First-principles data

According to DFT (LDA), Cu2InGaSeS3 (space group Cm, #8) (remark: doubtful: it includes the strain energy of another functional's geometry) has an alloy formation enthalpy from the I-42m parent compounds Cu2InGaS4 and Cu2InGaSe4 of 2.473 meV atom⁻¹.